DFT results

We ran PBEsol+D3(BJ) on a (0 1 0)-oriented NaCdAs surface (Pnma) (8.9 Å film) (remark: doubtful: it includes the strain energy of another functional's geometry) and found that its E_surf is 0.8 J/m².
When a (1 1 0)-oriented Y6AsN2S2 surface (C2/m) (15.9 Å film) is calculated with r2SCAN+D3(BJ), the E_surf is 1.3 J/m².
We ran GGA-PBEsol on a (0 0 1)-oriented VCu2 surface (I4/mmm) (11.3 Å film) and found that its E_surf is 1.9 J/m².
When a (1 0 1)-oriented AuCuIn4 surface (P4/mmm) (7.4 Å film) is calculated with GGA-PBEsol, the E_surf is 0.7 J/m².
When a (0 0 1)-oriented epsilon-FeSi-type NiSi surface (4.5 Å film) is calculated with MACE-MPA-0 (machine-learned potential), the E_surf is 1.2 J/m².
When a (0001)-oriented Ca3Sn surface (P6_3/mmc) (5.6 Å film) is calculated with PET-MAD-S 1.6 (machine-learned potential), the E_surf is 0.7 J/m².
When a (11-20)-oriented NiAuSnSb surface (P3m1) (10.3 Å film) is calculated with optB86b-vdW (remark: doubtful: it includes the strain energy of another functional's geometry), the E_surf is 1.0 J/m².
We ran PET-MAD-S 1.6 (machine-learned potential) on a (1 0 1)-oriented Ta2VMo3 surface (P4/mmm) (6.0 Å film) and found that its E_surf is 3.2 J/m².
When a (1 1 0)-oriented MgSc2Mn surface (P4/mmm) (6.7 Å film) is calculated with GGA-PBEsol, the E_surf is 1.3 J/m².
We ran mBEEF on a (1 0 0)-oriented La2Pd4P3 surface (I-4m2) (6.2 Å film) (remark: doubtful: it includes the strain energy of another functional's geometry) and found that its E_surf is 1.2 J/m².
We ran GGA-PBEsol on a (0 0 1)-oriented EuPtGe surface (P2_13) (6.5 Å film) (remark: doubtful: the cells may differ in a second way, such as a distortion that only some of them made, so their differences needn't come from the stated change) and found that its E_surf is 1.2 J/m².
When the (101) surface of Rb2TeO2F4 (I4/m) (20.4 Å film) is calculated with GGA-PBEsol, the E_surf is 0.1 J/m².
We ran GGA-PBEsol on a (1 1 0)-oriented Zr4ZnIn surface (C2/m) (14.5 Å film) and found that its E_surf is 1.7 J/m².
We ran SCAN+rVV10 on a (1 0 0)-oriented CrB-type VB surface (Cmcm) (7.5 Å film) (remark: doubtful: it includes the strain energy of another functional's geometry) and found that its E_surf is 4.9 J/m².
We ran BEEF-vdW on a (1 0 0)-oriented HfCoSi surface (P4/nmm) (7.4 Å film) (remark: doubtful: it includes the strain energy of another functional's geometry) and found that its E_surf is 2.6 J/m².
We ran GGA-PBEsol on a (1 1 0)-oriented Ti2MoCu surface (Fm-3m) (8.7 Å film) and found that its E_surf is 2.3 J/m².